First-principles data

A (110) slab of Zn5Ir4 (~11 Å thick ({100} of the parent cubic lattice), outermost Zn replaced by Ga) was studied in DFT (r2SCAN), where its electron work function equals 5.00 eV.
Within DFT (r2SCAN), Y3IrNi2Al3 (space group P-62m) is found to have an a of 6.959 Å, a lattice parameter c of 3.989 Å, a density of 6.525 g/cm³, a mean nearest-neighbour distance of 2.714 Å and a mean nearest-neighbour (NN) distance of nickel for a coordination number of 9 of 2.829 Å.
Substitutional Ge on the P site (site 1 of 4) in orthorhombic SiP2 (space group Pnma) (1/32 substitution) was studied in r2SCAN+D3(BJ), where its M_tot per cell equals 1 Bohr magnetons and its max. atomic spin moment ms equals 0.244 Bohr magnetons.
Within MS-PBEl, HfNbZn2 (space group P4/mmm) is found to have an electronic DOS in a window of about ±0.4 eV centered on the Fermi energy of 0.612 states/eV per atom.